Calculations on MoF6 adsorbed on a full inhibitor layer of acetic acid (bound by AcOH → C2H3O2* + ½ H2; 5.6 per nm²) on bare TiN(100) (1.78 nm² cell) with transition-state theory on r²SCAN+rVV10 (remark: not checked against measurements; each molecule is taken to wait as the bound ion; the adsorbed precursor is ionized, so this holds only at about one per cell; with estimated vibrations) yield an Arrhenius activation energy for molecular desorption (400 °C) of 1.69 eV, a log₁₀ of the Arrhenius prefactor for desorption of the intact molecule, in s⁻¹, at 400 °C of 15.3, a base-10 logarithm of the rate constant for desorption of the intact molecule in s⁻¹ at 250 °C of -1.0, a base-10 logarithm of the rate constant for desorption of the intact molecule in s⁻¹ at 400 °C of 2.7 and a base-10 logarithm of the rate constant for desorption of the intact molecule in s⁻¹ at 550 °C of 4.9.
Calculations on an O atom (bonded to 1 In and 2 Ga; 2.74 Å from the defect) (the lower in shift of 2 such) at an O vacancy (charge 0; the missing O was bonded to 1 In and 2 Ga; nearest metals Ga at 1.5 Å, Ga at 1.6 Å, In at 2.3 Å, In at 3.5 Å and Ga at 3.6 Å) in amorphous ternary oxide containing indium and gallium in a mole ratio of 1 to 1 with r²SCAN (remark: not checked against measurements; a learned potential made the glass; includes a lasting rearrangement of the glass; with the core hole its sign may differ) yield an O 1s binding energy shift in the initial-state approximation, relative to the O mean in the pristine film of 0.18 eV and an initial-state ΔBE(O 1s) vs. the same atom without the defect of 0.23 eV.